Computed values

compound	case	method	remark	result
clean Si(111)-2×2 with adatoms	band of the umbrella of SnH3 bonded to Si (one mode per cell) at the reacting site after the step SnH4(g) → SnH3* + H* (at an adatom and the nearest rest atom (bare Si and bare Si)), 1.5 nm² cell	PBEsol	not checked against measurements; the product may have lower forms; rough, from few k-points	total in-plane IR intensity per cell (both components added) 0.4 km/mol
amorphous SiO2 surface with 4.1 OH groups per nm²	band of the bend of OH bonded to Si (mixed with the Si-O stretch of OH bonded to Si; motion of the slab's own bonds; the higher in wavenumber of 2 such; one mode per cell) at the reacting site before the step O-H* + O-Hf(NEtMe)3* → (O)2Hf(NEtMe)2* + HNEtMe (earlier: Hf(NEtMe)4 binds at O-H and loses NEtMe as HNEtMe), 1.5 nm² cell	PBEsol	not checked against measurements; one small patch, and a learned potential made the glass	IR intensity per cell from the dynamic dipole normal to the surface 1.6 km/mol